DFT results

According to hybrid DFT (HSE06), a freestanding sheet of SrBiS$_{2}$F has a theoretical widest gap near the Fermi level of 1.411 eV and a theoretical gap between filled and empty levels of 1.411 eV.
According to DFT-PBEsol, the (11-20) surface of K4HgP2 (R-3m) (8.4 Å film) has a mean distance to the nearest neighbour of 2.824 Å, a distance between the film's outermost nuclei of 5.612 Å and a shortest distance between two atoms of 2.383 Å.